r²SCAN run on Co3 Sn2 in R-3m, rhombohedral finished: nearest-neighbour spacing d(Co–Co) = 2.57 angstrom, shortest Co–Sn bond length = 2.65 angstrom
r²SCAN+rVV10 run on As2 Eu1 In2 in P63/mmc, hexagonal finished: shortest In–As bond length = 2.71 angstrom, shortest Eu–As bond length = 3.07 angstrom
r²SCAN run on Al3 Co4 Ge1 in Pmmm, orthorhombic finished: shortest Co–Ge bond length = 2.42 angstrom, shortest Co–Al bond length = 2.43 angstrom
r²SCAN run on La1 Mg1 O6 Ra1 Ru1 in I-4, tetragonal finished: shortest Ru–O bond length = 1.97 angstrom, shortest Mg–O bond length = 2.09 angstrom, shortest La–O bond length = 2.52 angstrom, shortest Ra–O bond length = 2.75 angstrom
r²SCAN+U run on Sr10CoFe4Mo5O30 in P-1 finished: shortest Mo–O bond length = 1.89 angstrom, shortest Fe–O bond length = 2.04 angstrom, shortest Co–O bond length = 2.06 angstrom, shortest Sr–O bond length = 2.57 angstrom
r²SCAN+U run on Ag2 As4 Ba4 Mn2 O17 in P1, triclinic finished: shortest As–O bond length = 1.68 angstrom, shortest Mn–O bond length = 1.87 angstrom, shortest Ag–O bond length = 2.12 angstrom, shortest Ba–O bond length = 2.61 angstrom
r²SCAN run on Ag9Au4Zn11 in Cmmm finished: nearest-neighbour spacing d(Zn–Zn) = 2.58 angstrom, shortest Au–Zn bond length = 2.64 angstrom, shortest Ag–Zn bond length = 2.71 angstrom, shortest Ag–Au bond length = 2.78 angstrom
r²SCAN run on B2 Ga1 Mg2 Ni5 in P4/mbm, tetragonal finished: shortest Ni–B bond length = 2.04 angstrom, shortest Mg–B bond length = 2.48 angstrom, shortest Ni–Ga bond length = 2.49 angstrom
r²SCAN run on LaMgAu4Ga2 in R-3m finished: shortest Au–Ga bond length = 2.70 angstrom, shortest Mg–Au bond length = 2.74 angstrom, shortest La–Au bond length = 3.14 angstrom
r²SCAN+rVV10 run on C16H17N5O2 in Cc, monoclinic finished: shortest H–N bond length = 1.02 angstrom, shortest C–H bond length = 1.08 angstrom, shortest C–O bond length = 1.22 angstrom, shortest C–N bond length = 1.32 angstrom, nearest-neighbour spacing d(N–N) = 1.37 angstrom
r²SCAN+rVV10 run on C10H12Cl2N4O2Zn in P-1, triclinic finished: shortest Zn–Cl bond length = 2.21 angstrom
r²SCAN run on N1 S1 Sc4 Se2 in P2/m, monoclinic finished: shortest Sc–N bond length = 2.26 angstrom, shortest Sc–S bond length = 2.54 angstrom, shortest Sc–Se bond length = 2.67 angstrom
r²SCAN run on Ge1 Pt9 Ti2 in P4/mmm, tetragonal finished: shortest Ti–Pt bond length = 2.74 angstrom, nearest-neighbour spacing d(Pt–Pt) = 2.75 angstrom, shortest Pt–Ge bond length = 2.77 angstrom
r²SCAN run on As1 Ca1 Ru2 Si1 in I4mm, tetragonal finished: shortest Ru–Si bond length = 2.35 angstrom, shortest Ru–As bond length = 2.42 angstrom, shortest Ca–As bond length = 3.22 angstrom
r²SCAN run on Ag1 Mn3 Pd12 in P4/mmm, tetragonal finished: shortest Mn–Pd bond length = 2.74 angstrom, nearest-neighbour spacing d(Pd–Pd) = 2.75 angstrom, shortest Pd–Ag bond length = 2.77 angstrom
r²SCAN run on Ag2 In1 Mg5 in I4/mcm, tetragonal finished: shortest Mg–Ag bond length = 2.81 angstrom, shortest Mg–In bond length = 3.05 angstrom